Within rMS-RPBEl, HfRu2Si2 (I4/mmm) is found to have a D(E) averaged from about 0.4 eV below to about 0.4 eV above E_F of 0.374 states/eV per atom.
Zr₅C₄N (C2/m) was studied in r2SCAN meta-GGA, where its D(E) averaged from about 0.4 eV below to about 0.4 eV above E_F equals 0.160 states/eV per atom.
Y8P3Se4S (R-3m) was studied in r2SCAN meta-GGA, where its D(E) averaged from about 0.4 eV below to about 0.4 eV above E_F equals 0.335 states/eV per atom.
Within r2SCAN meta-GGA, neutral Va(Ca) in Ca₂VIr₃ (P6₃/mmc) (36 atoms per supercell) is found to have a D(E) averaged from about 0.4 eV below to about 0.4 eV above E_F of 0.725 states/eV per atom.
Within HISS, Ba₅SrZn₆Ga₂ (P1) (small pair separation) is found to have a D(E) averaged from about 0.4 eV below to about 0.4 eV above E_F of 0.669 states/eV per atom.
Within HSE06 hybrid DFT, Si substituting for P in FrGaP (Immm) (25% Si) is found to have a D(E) averaged from about 0.4 eV below to about 0.4 eV above E_F of 0.243 states/eV per atom.
Within DFT (PBEsol), Sn₄S₃Se₂Te₃ (Cm) is found to have a D(E) averaged from about 0.4 eV below to about 0.4 eV above E_F of 0.259 states/eV per atom.
Within mBEEF, Ba₂Pt₈As (Cm) is found to have a D(E) averaged from about 0.4 eV below to about 0.4 eV above E_F of 0.494 states/eV per atom.
Within DFT-LDA, neutral Va(Pt) in Hf₂V₃Pt (R-3m) (24 atoms per supercell) is found to have a D(E) averaged from about 0.4 eV below to about 0.4 eV above E_F of 1.122 states/eV per atom.
Pb(Pt) (site 2 of 2) in Pt₂Cu₄Al₉ (R3) (1 out of 4) was studied in DFT-LDA, where its D(E) averaged from about 0.4 eV below to about 0.4 eV above E_F equals 0.290 states/eV per atom.
Within r2SCAN+SOC, a neutral Cu-on-Au antisite (site 3 of 3) in Ca6Au5Cu (C2/m) (36-atom cell) is found to have a D(E) averaged from about 0.4 eV below to about 0.4 eV above E_F of 0.579 states/eV per atom.
Within HSE12s, TaNb2WSe8 (Imm2) (remark: doubtful: the cell's symmetry or starting geometry may have kept it from a lower structure) is found to have a D(E) averaged from about 0.4 eV below to about 0.4 eV above E_F of 0.484 states/eV per atom.